| Crystal | Symmetry | Method | Result |
|---|---|---|---|
| monoclinic C5Ta2Ti4 | C2/m | r²SCAN, Reuss's bound at 300 K | Reuss bulk modulus KR at 300 K (r2SCAN) 221.9 GPa |
| B2 CoTi(110) surface | - | r2SCAN | molecular CH4 adsorption energy (DFT, r2SCAN) -0.13 eV |